Computed values

HISS gives the (11-20) surface plane of rhombohedral ordered ScP0.5As0.5 (#166) (7.5-Å-thick slab) (remark: doubtful) a calculated band gap of 0.32 eV.

PBEsol predicts that Li substituting for Co in MnCo2Sn (Fm-3m) (6.25% Li) has a lattice constant a of 5.904 Å, a mean distance from the doped site to its 8 nearest neighbours of 2.562 Å and a change in volume per atom of 0.205 %.

HSE06 gives a (100) surface slab of BaCaZn (film thickness ~14 Å, plane indexed on the ordered lattice, Sr replacing the outermost Ca atoms) a calculated band gap of 0.00 eV.

r2SCAN gives orthorhombic InSb3S6 (#36) (remark: doubtful) a hole mass (harmonic mean over directions) of 1.280 m_e.

PBEsol predicts that monoclinic Ti3VZnAlC2 (#8) has a density of states within about 0.4 eV of the Fermi level of 0.528 states/eV per atom and an energy of mixing from V4ZnAlC2 and Ti4ZnAlC2 in the P-6m2 structure of -6.589 meV/atom.

HSE06 gives the (001) surface plane of orthorhombic Sr2La2O5 (#64) (13.6-Å-thick slab) an ionization energy of 4.76 eV.

AM05 gives substitutional germanium on the gallium site in tetragonal ordered CuIn0.5Ga0.5Se2 (#121) (1 out of 4) a substitution energy of 1.37 eV.

r2SCAN gives orthorhombic TiClI2 (#40) (remark: doubtful: the cell's symmetry or starting geometry may have kept it from a lower structure) a density of states within about 0.4 eV of the Fermi level of 0.463 states/eV per atom, a spin polarisation near the Fermi level of 93.39 % and a largest spin moment on one atom of 0.886 μB.

r2SCAN predicts that substitutional arsenic on the oxygen site in rhombohedral Ba2LaRuO6 (#148) (1 out of 18) (remark: not the ground state) has a substitution energy of 5.33 eV.

LDA gives substitutional cobalt on the nickel site in tetragonal NiAgAl2 (#123) (1 out of 8) (remark: doubtful) a density of states within about 0.4 eV of the Fermi level of 0.308 states/eV per atom.

PBEsol gives a neutral nickel vacancy (next to 12 Al) in monoclinic Ni3Al8 (#12) (33 atoms/cell) a density of states within about 0.4 eV of the Fermi level of 0.468 states/eV per atom.

r²SCAN+rVV10 gives the (001) surface of V11Fe (Immm) (18.6 Å film) a density of states within about 0.2 eV of the Fermi level of 1.257 states/eV per atom.

mBEEF gives a 2D slab of orthorhombic Pb2SBr2 (#63) (layer count 2) a calculated band gap of 2.32 eV.

DSH gives a neutral zinc-on-selenium antisite (site 1 of 3) in trigonal Cd2Zn4S3Se3 (#156) (48 atoms/cell) (remark: doubtful) a calculated widest gap near the Fermi level of 0.918 eV.

SevenNet-l3i5 (machine-learned potential) predicts that tetragonal BaNiRuGe2 (#119) (remark: doubtful: it relaxed to a cell whose proportions differ from the given one's by over 8%) has a bulk modulus of 55 GPa.

PBEsol gives the (110) surface plane of orthorhombic Tl2Cu2GeTe4 (#42) (4.1-Å-thick slab) a calculated smallest direct gap of 0.522 eV.

SCAN+rVV10 predicts that substitutional tin on the aluminum site (next to 4 P) in monoclinic ordered Ga0.6Al0.4P0.8Sb0.2 (#8) (1 out of 6) has a calculated widest gap near the Fermi level of 0.925 eV and a calculated gap between filled and empty levels of 0.000 eV.

LDA predicts that cubic Fe5Rh3 (#229) has an elastic constant C44 of 130.5 GPa, a largest spin moment on one atom of 2.911 μB, a magnetocrystalline anisotropy (positive for an easy axis) of 0.000 meV/atom, a magnetocrystalline anisotropy per volume (positive for an easy axis) of 0.000 MJ/m³, an orbital moment of the most magnetic element of 0.073 μB and a Poisson's ratio (Hill average) of 0.317.

N12-SX predicts that orthorhombic ordered K0.5Na0.5C (#62) has a calculated band gap of 5.60 eV.

PBEsol gives a neutral platinum vacancy in rhombohedral PtPd3Al3Ge (#146) (32 atoms/cell) a density of states within about 0.4 eV of the Fermi level of 0.217 states/eV per atom.

HSE06 gives a neutral indium-on-platinum antisite in tetragonal Rh2PtIn (#139) (32 atoms/cell) a density of states within about 0.4 eV of the Fermi level of 0.651 states/eV per atom.

r2SCAN gives the (100) surface plane of monoclinic FePdNi4 (#12) (7.5-Å-thick slab) a work function of 4.31 eV.

r2SCAN gives a neutral selenium vacancy (next to 2 Cr and 1 Mn) in a sheet of CrMnSe4 (36 atoms/cell) a density of states within about 0.4 eV of the Fermi level of 0.328 states/eV per atom, a spin polarisation near the Fermi level of 67.60 %, a net spin moment of the cell of 32.51 μB and a largest spin moment on one atom of 3.487 μB.

HISS+SOC gives a neutral tellurium vacancy (next to 1 Cd, 2 Mg and 1 Zn) in orthorhombic ordered Mg0.5Cd0.25Zn0.25Te (#38) (48 atoms/cell) a calculated widest gap near the Fermi level of 2.394 eV and a calculated gap between filled and empty levels of 2.394 eV.